LiMnO₄Rh (space group No. 74) by r²SCAN+U+rVV10 (remark: the magnetic order is undecided) => net magnetic moment 0.43 μB per atom
CsPt4Sb2 (space group Cmmm) by r²SCAN+rVV10 => density 11.43 g/cm³, energy above competing phases 12 meV/atom, cohesive energy 4.79 eV/atom, states at Fermi level 0.47 per eV per atom
Ca2FeIrO6 (space group P21/c) by DFT (r2SCAN) => formation energy -2.09 eV per atom
AlBiMg₂O₆ (space group No. 12) by DFT (r2SCAN) => bulk modulus 112 GPa
FeP₂W₆ (space group No. 115), no spin by DFT (r2SCAN) => shear modulus 139 GPa, Young's modulus 359 GPa
CsKNaP (space group No. 187) by LAK => calculated band gap 0.71 eV
Pt₅RhY₂ (space group No. 98) by DFT (PBE) => density 15.03 g/cm³, energy above competing phases 13 meV/atom, cohesive energy 6.13 eV/atom, states at Fermi level 0.88 per eV per atom
PSU (space group No. 107), species: ice, start: crystal by DFT (PBE) => energy given off in reacting with ice 0.41 eV per molecule, mass that the first step takes up from ice 6.0 %
Bi2Si2O7 (space group P-1) by DFT (r2SCAN) => formation energy -2.27 eV per atom
Ca₂Cd₁₁Pd₆ (space group No. 166) by DFT (r2SCAN) => calculated band gap 0.00 eV
B₃Cu₂S₄ (space group No. 160) by DFT (PBE) => volume 14.5 Å³ per atom
Ag2VO4 (space group P-1) by DFT (r2SCAN) => volume 15.5 Å³ per atom
B₂Co₂NiZr (space group No. 65) by DFT (r2SCAN) (remark: the magnetic order is undecided) => net magnetic moment 0.05 μB per atom
Dy2SiTe (space group R-3m) by DFT (r2SCAN) => density of Dy d states at the Fermi level 0.14 per eV per Dy atom
LaCrO₃ (lanthanum chromite) (space group No. 148) by DFT (PBE) => net magnetic moment 0.00 μB per atom
Li2CdO2 (space group Fdd2) by hybrid DFT (HSE06) => volume 10.9 Å³ per atom